crystal & space group & case & theory & remark & result \\
\hline
Be1 Se1 & F$\bar{4}$3m, No. 216 & fully relaxed (111)[1$\bar{1}$0] shear deformation & HSE06 on r²SCAN geometries & on a coarse k-mesh that may miss the band edges & E$_g$ at the highest stress reached with r2SCAN 1.51 eV \\
Ca1 O1 & Fm$\bar{3}$m, No. 225 & mode I cleavage on (100), cleaved between atomic layers 2.40 Å apart, each surface terminated by both Ca and O & r²SCAN & on a k-mesh that may miss the band edges & calculated bandgap at a rigid opening displacement of 0.15 Å 4.26 eV; calculated bandgap at a rigid opening displacement of 0.3 Å 4.22 eV; calculated bandgap at a rigid opening displacement of 0.45 Å 4.19 eV; calculated bandgap at a rigid opening displacement of 0.6 Å 4.16 eV; calculated bandgap at a rigid opening displacement of 0.8 Å 4.14 eV; calculated bandgap at a rigid opening displacement of 1.05 Å 4.12 eV \\
Ga1 N1 & P6$_3$mc, No. 186 & brittle cleavage along a (10$\bar{1}$0) sheet of In solutes occupying Ga lattice sites, WZ phase, In coverage of the plane 1.51 nm⁻² = 1 per 4 primitive surface cells, cell charge q = 0, interlayer distance at the cut 1.84 Å, both surfaces Ga–N terminated & r²SCAN & on a k-mesh that may miss the band edges & calculated bandgap at a rigid opening displacement of 0.25 Å 2.03 eV; calculated bandgap at a rigid opening displacement of 0.45 Å 1.84 eV; calculated bandgap at a rigid opening displacement of 0.65 Å 1.63 eV; calculated bandgap at a rigid opening displacement of 0.9 Å 1.37 eV; calculated bandgap at a rigid opening displacement of 1.4 Å 0.96 eV; calculated bandgap at a rigid opening displacement of 2.2 Å 0.67 eV \\
InAs & F-43m & in tension along [211], other stresses relaxed & r²SCAN & on a k-mesh that may miss the band edges & calculated energy gap E$_g$ at tensile strain ε = 12.5% 0.00 eV; calculated energy gap E$_g$ at tensile strain ε = 15% 0.00 eV; calculated energy gap E$_g$ at tensile strain ε = 17.5% 0.00 eV; calculated energy gap E$_g$ at tensile strain ε = 20% 0.00 eV; calculated energy gap E$_g$ at tensile strain ε = 21.2% 0.00 eV; calculated energy gap E$_g$ at tensile strain ε = 22.5% 0.00 eV \\
As1 B1 & F$\bar{4}$3m, No. 216 & under uniaxial tension along [221], all other stress components relaxed & r²SCAN & on a coarse k-mesh that may miss the band edges & E$_g$ at the highest stress reached with r2SCAN 0.12 eV \\
InP & F-43m & cleavage on the (111) plane, cut between atomic planes 2.56 Å apart, with In outermost on one side and P on the other & r²SCAN & on a k-mesh that may miss the band edges & calculated bandgap at a rigid opening displacement of 0.15 Å 0.94 eV; calculated bandgap at a rigid opening displacement of 0.3 Å 0.80 eV; calculated bandgap at a rigid opening displacement of 0.45 Å 0.61 eV; calculated bandgap at a rigid opening displacement of 0.6 Å 0.42 eV; calculated bandgap at a rigid opening displacement of 0.8 Å 0.19 eV; calculated bandgap at a rigid opening displacement of 1.05 Å 0.00 eV \\
Hf1 O2 & Pca2$_1$, No. 29 & polar o-phase (b < c < a setting), (110)[001] shear, remaining stresses relaxed & r²SCAN & on a k-mesh that may miss the band edges & calculated band-gap energy under 0% shear deformation 4.94 eV; calculated band-gap energy under 1.4% shear deformation 4.93 eV; calculated band-gap energy under 3.5% shear deformation 4.89 eV; calculated band-gap energy under 5.2% shear deformation 4.86 eV; calculated band-gap energy under 6.1% shear deformation 4.84 eV; calculated band-gap energy under 7% shear deformation 4.83 eV \\
Ga2 O3 & R$\bar{3}$c, No. 167 & corundum phase, under uniaxial tensile stress in the [0001] direction & HSE06 on r²SCAN geometries & past the first instability in r2SCAN; on a coarse k-mesh that may miss the band edges & E$_g$ at the highest stress reached with r2SCAN 2.04 eV \\